Relaxed structures from a DFT study of MgCp2 adsorbed on fluorinated α-Al2O3(0001), with 15.3 bridging F per nm²

They can include metastable forms and reference structures, such as a clean host or a free molecule. Learned potentials proposed many of the starting structures, and made any amorphous part.

A slab (Al42C10F42H10MgO42), relaxed in r2SCAN+rVV10 with the first 28 atoms held:
147
Lattice="12.5758 0 0 -6.2879 10.891 0 0 0 27" pbc="T T F"
F 10.91 0.639 5
F 1.387 1.123 5.001
F 3.873 1.349 5.001
F 6.419 2.195 5.001
F 9.472 2.679 5
F -0.618 2.905 5
F 1.928 3.751 5
F 4.981 4.235 5
F 7.466 4.461 5
F -2.563 5.307 5
F 0.489 5.791 5
F 2.975 6.017 5
F 5.521 6.863 5
F -4.002 7.347 5
F -1.516 7.573 5
F 1.03 8.419 5.001
F 4.082 8.903 5
F 6.568 9.129 5
F -3.462 9.975 5
F -0.409 10.459 5
F 2.077 10.684 5
Al 5.391 1.038 5.824
Al 0.899 2.593 5.824
Al 8.984 4.149 5.824
Al 4.492 5.705 5.824
Al 0.001 7.261 5.824
Al -4.49 8.817 5.824
Al 3.594 10.373 5.824
Al 2.696 0.519 6.153
Al 10.78 2.075 6.152
Al 6.289 3.631 6.152
Al 1.797 5.186 6.152
Al -2.694 6.742 6.152
Al 5.391 8.298 6.152
Al 0.899 9.854 6.152
O 4.28 0.076 7.065
O 6.778 0.556 7.065
O 9.604 0.924 7.065
O -0.212 1.632 7.065
O 2.286 2.112 7.066
O 5.113 2.48 7.065
O 7.873 3.188 7.066
O 10.371 3.667 7.065
O 0.621 4.035 7.065
O 3.381 4.744 7.065
O 5.88 5.224 7.065
O 8.706 5.591 7.065
O -1.11 6.299 7.065
O 1.388 6.779 7.064
O 4.215 7.147 7.064
O 6.975 7.856 7.065
O -3.103 8.336 7.065
O -0.276 8.703 7.065
O 2.483 9.412 7.065
O 4.982 9.892 7.065
O -4.768 10.259 7.065
Al 0.001 0 7.88
Al 8.085 1.556 7.88
Al 3.594 3.112 7.88
Al -0.898 4.668 7.879
Al 7.187 6.224 7.882
Al 2.696 7.779 7.878
Al -1.796 9.335 7.881
Al 5.389 1.038 8.425
Al 0.899 2.592 8.425
Al 8.983 4.149 8.426
Al 4.492 5.704 8.425
Al 0 7.261 8.424
Al -4.49 8.816 8.425
Al 3.594 10.373 8.424
O 8.361 0.113 9.24
O 11.188 0.482 9.241
O 1.112 0.961 9.241
O 3.869 1.669 9.24
O 6.697 2.038 9.242
O 9.197 2.516 9.241
O -0.621 3.224 9.241
O 2.205 3.594 9.241
O 4.704 4.072 9.241
O 7.463 4.78 9.242
O -2.286 5.15 9.24
O 0.214 5.628 9.24
O 2.97 6.335 9.239
O 5.8 6.705 9.238
O 8.298 7.184 9.24
O -1.52 7.891 9.239
O 1.308 8.262 9.239
O 3.807 8.741 9.239
O 6.564 9.448 9.239
O -3.184 9.818 9.241
O -0.684 10.297 9.239
Al 2.695 0.518 10.164
Al 10.779 2.073 10.162
Al 6.288 3.631 10.164
Al 1.796 5.186 10.159
Al -2.695 6.743 10.162
Al 5.392 8.296 10.158
Al 0.899 9.854 10.156
Al 0.001 -0.001 10.475
Al 8.084 1.556 10.475
Al 3.594 3.11 10.475
Al -0.899 4.665 10.473
Al 7.187 6.223 10.479
Al 2.695 7.78 10.472
Al -1.798 9.335 10.477
F 7.056 0.398 11.311
F 9.598 1.241 11.31
F -0.487 1.467 11.31
F 2.564 1.957 11.309
F 5.107 2.798 11.31
F 7.598 3.024 11.31
F -1.927 3.511 11.31
F 0.616 4.357 11.311
F 3.107 4.58 11.31
F 6.155 5.069 11.309
F 8.703 5.908 11.308
F -1.381 6.134 11.307
F 1.666 6.625 11.309
F 4.212 7.458 11.298
F 6.7 7.695 11.306
F -2.823 8.178 11.308
F -0.277 9.018 11.298
F 2.211 9.247 11.31
F 5.256 9.734 11.309
F -4.773 10.577 11.309
F -2.28 10.805 11.308
H -0.262 7.255 13.184
H 3.579 6.015 13.409
H 4.228 8.625 13.608
H 0.364 9.815 13.732
C -0.165 7.689 14.166
C 3.669 6.583 14.323
C 4.011 7.957 14.427
C 0.167 9.038 14.456
Mg 1.865 7.692 15.286
C -0.354 7.011 15.397
H -0.629 5.973 15.514
C 3.495 6.075 15.636
C 4.048 8.295 15.804
H 3.242 5.057 15.892
C 0.183 9.192 15.866
H 4.291 9.265 16.213
C -0.14 7.94 16.447
H 0.391 10.106 16.402
C 3.731 7.133 16.551
H -0.22 7.734 17.504
H 3.69 7.064 17.628

A slab (Al42C10F42H10MgO42), relaxed in r2SCAN+rVV10 with the first 28 atoms held:
147
Lattice="12.5758 0 0 -6.2879 10.891 0 0 0 27" pbc="T T F"
F 10.91 0.639 5
F 1.387 1.123 5.001
F 3.873 1.349 5.001
F 6.419 2.195 5.001
F 9.472 2.679 5
F -0.618 2.905 5
F 1.928 3.751 5
F 4.981 4.235 5
F 7.466 4.461 5
F -2.563 5.307 5
F 0.489 5.791 5
F 2.975 6.017 5
F 5.521 6.863 5
F -4.002 7.347 5
F -1.516 7.573 5
F 1.03 8.419 5.001
F 4.082 8.903 5
F 6.568 9.129 5
F -3.462 9.975 5
F -0.409 10.459 5
F 2.077 10.684 5
Al 5.391 1.038 5.824
Al 0.899 2.593 5.824
Al 8.984 4.149 5.824
Al 4.492 5.705 5.824
Al 0.001 7.261 5.824
Al -4.49 8.817 5.824
Al 3.594 10.373 5.824
Al 2.696 0.519 6.153
Al 10.78 2.074 6.152
Al 6.289 3.631 6.152
Al 1.797 5.186 6.151
Al -2.694 6.742 6.152
Al 5.391 8.298 6.151
Al 0.899 9.854 6.152
O 4.28 0.076 7.065
O 6.778 0.556 7.065
O 9.605 0.924 7.065
O -0.212 1.632 7.066
O 2.287 2.112 7.065
O 5.113 2.48 7.065
O 7.873 3.188 7.066
O 10.372 3.668 7.065
O 0.622 4.036 7.065
O 3.381 4.744 7.065
O 5.88 5.224 7.065
O 8.707 5.592 7.065
O -1.11 6.3 7.065
O 1.388 6.779 7.064
O 4.215 7.147 7.064
O 6.975 7.856 7.065
O -3.103 8.335 7.065
O -0.277 8.703 7.065
O 2.483 9.412 7.065
O 4.982 9.891 7.065
O -4.768 10.259 7.066
Al 0.001 0 7.88
Al 8.086 1.556 7.882
Al 3.594 3.112 7.881
Al -0.898 4.667 7.88
Al 7.188 6.224 7.879
Al 2.696 7.78 7.878
Al -1.796 9.336 7.88
Al 5.39 1.038 8.425
Al 0.899 2.592 8.425
Al 8.984 4.149 8.425
Al 4.493 5.704 8.423
Al 0 7.261 8.424
Al -4.49 8.817 8.425
Al 3.594 10.373 8.424
O 8.362 0.114 9.238
O 11.189 0.482 9.241
O 1.112 0.96 9.241
O 3.87 1.668 9.241
O 6.698 2.038 9.24
O 9.198 2.517 9.242
O -0.621 3.224 9.242
O 2.205 3.594 9.239
O 4.706 4.073 9.239
O 7.464 4.781 9.24
O -2.285 5.15 9.241
O 0.214 5.629 9.24
O 2.972 6.337 9.238
O 5.799 6.707 9.239
O 8.3 7.185 9.24
O -1.519 7.892 9.24
O 1.307 8.262 9.238
O 3.808 8.739 9.239
O 6.565 9.448 9.241
O -3.184 9.818 9.241
O -0.684 10.296 9.239
Al 2.695 0.519 10.164
Al 10.78 2.074 10.163
Al 6.289 3.629 10.161
Al 1.797 5.187 10.155
Al -2.692 6.743 10.162
Al 5.391 8.297 10.159
Al 0.899 9.857 10.157
Al 0.001 0.001 10.475
Al 8.085 1.556 10.479
Al 3.595 3.11 10.477
Al -0.897 4.667 10.475
Al 7.19 6.225 10.472
Al 2.695 7.779 10.471
Al -1.795 9.336 10.475
F 7.054 0.4 11.306
F 9.601 1.24 11.309
F -0.484 1.468 11.31
F 2.562 1.958 11.308
F 5.109 2.801 11.308
F 7.601 3.027 11.308
F -1.925 3.513 11.311
F 0.619 4.356 11.31
F 3.109 4.587 11.297
F 6.157 5.072 11.306
F 8.703 5.911 11.309
F -1.38 6.137 11.31
F 1.666 6.625 11.309
F 4.21 7.464 11.309
F 6.701 7.691 11.309
F -2.823 8.18 11.31
F -0.279 9.019 11.307
F 2.214 9.252 11.297
F 5.258 9.736 11.31
F -4.773 10.576 11.31
F -2.281 10.804 11.309
H 4.612 5.403 13.195
H 1.13 8.488 13.531
H 3.686 9.353 13.478
H 2.11 4.568 13.735
C 4.189 5.256 14.176
C 1.767 8.655 14.387
C 3.112 9.108 14.36
C 2.869 4.817 14.461
Mg 3.099 6.974 15.289
C 4.858 5.46 15.409
H 5.883 5.783 15.528
C 1.391 8.482 15.743
C 3.564 9.214 15.7
C 2.726 4.751 15.871
H 4.543 9.546 16.013
H 0.423 8.158 16.096
H 1.84 4.439 16.404
C 3.954 5.148 16.456
C 2.5 8.829 16.554
H 4.167 5.191 17.514
H 2.523 8.814 17.634
